Q: What does r2SCAN give for WFe3Co8Ga4 (P4/mmm)?
A: The elastic shear modulus is 102 GPa and the Young modulus is 261 GPa.

Q: What does r²SCAN+U+rVV10 give for CaCu3Tc4O12 (Im-3)?
A: The elastic shear modulus is 99 GPa and the Young modulus is 260 GPa.

Task: estimate the r2SCAN result for Ni3P2O8 (P21/c).
Answer: elastic shear modulus 43 GPa and Young modulus 111 GPa

Q: What does r2SCAN give for CoTe (P63/mmc)?
A: The elastic shear modulus is 45 GPa and the Young modulus is 114 GPa.

Q: What does r2SCAN give for InRhCoTi (F-43m)?
A: The elastic shear modulus is 72 GPa and the Young modulus is 189 GPa.

Q: What does r2SCAN give for PtRh5Co4 (P-3m1)?
A: The elastic shear modulus is 128 GPa and the Young modulus is 329 GPa.

Q: What does r²SCAN+U give for ordered Ba0.5Sr0.5CuO2 (P42/nnm)?
A: The elastic shear modulus is 52 GPa and the Young modulus is 136 GPa.

Q: What does r²SCAN+rVV10 give for dolomite-type BaTi(BO3)2 (R-3)?
A: The elastic shear modulus is 49 GPa and the Young modulus is 129 GPa.